With r2SCAN + spin-orbit coupling, we obtain for C8H24Cl2N2O (C2/c) a spin splitting ΔEVB of 0.00 meV, a spin-splitting parameter α of the valence band of 0.00 eV Å, a spin-splitting energy ΔE (CB) of 0.00 meV and a spin-splitting coefficient α for conduction electrons of 0.00 eV Å.